Simulation summary

Ca8PtIn2(001) slab (C2/m, no. 12), 13.5 Å film | PBEsol | surface energy per unit area 0.8 J m⁻²
Sc2ZrNiAu2Al3 (Amm2) | PBEsol | V/N 17 Å³/atom